Computed values

- CTa (Fm-3m), Co diffusing by the vacancy mechanism, substitutional on the C site, paired with V_C: RPBE on r2SCAN geometries (remark: not checked against measurements; activation energies built on it missed their lab check) barrier to long-range 3D migration 2.38 eV, maximum saddle-point energy of the dopant-moving jumps, with the lowest dopant–vacancy pair as zero 1.64 eV
- the Co vacancy on Si-terminated fluorite CoSi2(111), ideal cut, lowest-energy termination: RPBE (remark: the same calculation in r2SCAN missed its lab check on pure metals' adatoms; the saddle point is unconfirmed; this ideal face wouldn't be stable in equilibrium) migration barrier 1.20 eV
- NiSi (Pnma), Fe migration by the vacancy mechanism, on Ni's site, paired with a vacancy of Ni, axes b < a < c: PBEsol on r2SCAN geometries (remark: not checked against measurements; an upper bound; activation energies built on it missed their lab check) diffusion barrier along [010] 2.73 eV, upper limit on the migration energy for diffusion in all three dimensions 3.19 eV, maximum saddle-point energy of the dopant-moving jumps, with the lowest dopant–vacancy pair as zero 2.73 eV
- AlPt (P2₁3), Pt vacancy: RPBE (remark: the same calculation in r2SCAN missed its lab check on diffusion in compounds) migration barrier 2.09 eV, activation enthalpy of diffusion, ΔH_f + ΔH_m, at stoichiometry and 300 °C 3.50 eV
- diffusion of the O vacancy along the (110) twin boundary in monoclinic ZrO2, charge state q = +2: r2SCAN meta-GGA (remark: not checked against measurements; no finite-size charge correction; the two grains differ in potential) diffusion barrier along [001] 0.79 eV, in-plane hopping barrier perpendicular to [001] 0.88 eV, lowest-direction migration energy relative to bulk 0.09 eV
- TiAlN2 (I41/amd), Ag migration by the vacancy mechanism, an ordered alloy, on N's site, paired with a vacancy of N: RPBE on r2SCAN geometries (remark: not checked against measurements; activation energies built on it missed their lab check) migration barrier within the (001) plane 3.18 eV, upper limit on the migration energy for diffusion in all three dimensions 3.53 eV, maximum saddle-point energy of the dopant-moving jumps, with the lowest dopant–vacancy pair as zero 1.59 eV
- beta-Ga₂O₃ (C2/m), interstitial Pt diffusion, path: the lowest for long-range travel along one line, charge 0: HSE06 hybrid DFT (remark: not checked against measurements) migration barrier 0.89 eV, ΔV_m (> 0 if the migration barrier rises under compression) 2.4 Å3, slope of migration energy vs. tensile biaxial strain in the (001) plane -45 meV/%, slope of the hopping barrier versus tensile strain for uniaxial loading along [100] -11 meV/%
- the Mo vacancy on bcc Mo(310), ideal cut: DFT (PBEsol) (remark: the same calculation in r2SCAN missed its lab check on pure metals' adatoms) diffusion barrier E_m along [001] 1.76 eV, Q (E_form + E_mig, diffusion ∥ [001]) 2.13 eV, migration energy perpendicular to [001] 2.21 eV, activation energy Q for diffusion across the [001] direction, including formation and migration 2.59 eV